Computed values

Zr3RuO (space group Cmcm), (011) surface by DFT-r2SCAN => surface energy γ 1.9 J/m^2
InSn16(BF4)7F28(10-1) (space group Cm) by r²SCAN+rVV10 (remark: perhaps lowered by a distortion) => surface energy γ 0.2 J/m^2
Na2Hf3Te6(131) (space group C2/m) by r²SCAN+rVV10 => surface energy γ 0.5 J/m^2
CuGaSnS4(101) (space group I-4) by DFT-r2SCAN => surface energy γ 0.5 J/m^2
Ca2Pt4GaGe3(103) (space group P-4m2) by DFT-r2SCAN => surface energy γ 1.0 J/m^2
W5Si3-type Cr5Si3(101) by DFT-r2SCAN => surface energy γ 1.9 J/m^2
Ra12CaAu7(13-41) (space group R-3) by DFT-r2SCAN => surface energy γ 0.4 J/m^2
Sc2BiTe(210) (space group Pbcm) by DFT-PBEsol => surface energy γ 0.8 J/m^2
Sr2Nb5O9(201) (space group P4/mmm) by DFT-PBEsol => surface energy γ 1.4 J/m^2
PtAuAsS2(151) (space group Cmc2_1) by DFT-r2SCAN => surface energy γ 0.6 J/m^2
Zr4O (space group R-3), (01-12) surface by DFT-r2SCAN => surface energy γ 2.0 J/m^2
CsDyZnO3(010) (space group Cmcm) by DFT-r2SCAN => surface energy γ 0.3 J/m^2
SrIrIn2(010) (space group Cmcm) by DFT-r2SCAN => surface energy γ 0.7 J/m^2
Zn8In8SbP7S8 (space group P1), (13-1) surface by DFT-r2SCAN => surface energy γ 0.5 J/m^2
Sc2Se2S(0001) (space group R-3m) by r²SCAN+rVV10 => surface energy γ 0.1 J/m^2
Bi3OTe3 (space group P63/m), (10-11) surface by r²SCAN+rVV10 => surface energy γ 0.3 J/m^2
tribarium diphosphide (Ba3P2) (space group I-42d), (001) slab by DFT-r2SCAN => surface energy γ 0.5 J/m^2
Ti2SiC (space group P63/mmc), (10-12) surface by DFT-PBEsol => surface energy γ 2.6 J/m^2
CoRu3 (space group P63/mmc), (0001) surface by DFT-r2SCAN => surface energy γ 2.6 J/m^2
Y4ScSi2B8(001) (space group P4/mbm) by DFT-r2SCAN => surface energy γ 1.6 J/m^2
ordered Hf0.5Ti2.5N2(100) (space group C2/m) by r²SCAN+rVV10 => surface energy γ 2.0 J/m^2
Ag4Ta7(AsF6)F42(101) (space group P1) by r²SCAN+D4 => surface energy γ 0.2 J/m^2
LiYb2Cl5(100) (space group C2/c) by r²SCAN+rVV10 (remark: perhaps lowered by a distortion) => surface energy γ 0.7 J/m^2
Pd15P2(11-26) (space group R-3) by r²SCAN+rVV10 => surface energy γ 1.9 J/m^2
SrCa7Ti8O24 (space group I-4m2), (211) surface by DFT-r2SCAN => surface energy γ 1.2 J/m^2
calcium metagermanate (CaGeO3) (space group C2/c), (11-1) slab by DFT-r2SCAN => surface energy γ 0.8 J/m^2
Au3Bi5Sb(0001) (space group P31m) by r²SCAN+D4 => surface energy γ 0.5 J/m^2
La2ZnO4(131) (space group Cmce) by DFT-r2SCAN => surface energy γ 1.0 J/m^2